Calculated properties

r2SCAN+rVV10 run on Al4Sb3As (P-43m), Y on Al's site, an ordered alloy finished: net atomic charge of Y from Bader analysis, defect charge state 0 = 1.75 e
r2SCAN+rVV10 run on (010) facet of YF₃, top Y atom (originally bonded to 8 F) carrying 2 HCOO (the surface has 2 F fewer), 1.66 nm² cell finished: QTAIM charge of the Y atom = 2.42 e, total Bader charge of the ligands = -1.55 e, outward displacement of the Y atom = 0.08 Å, minimum Y-surface bond length = 2.24 Å, no. of Y-surface bonds left = 7
r2SCAN+rVV10 run on bare bixbyite Y2O3(111), top Y atom (originally bonded to 5 O) carrying 1 OCH3 (the surface has 1 H on its O atoms), 1.94 nm² cell (remark: a state may be metastable) finished: QTAIM charge of the Y atom = 2.19 e, total Bader charge of the ligands = -0.81 e, outward displacement of the Y atom = -0.05 Å, minimum Y-surface bond length = 2.15 Å, no. of Y-surface bonds left = 4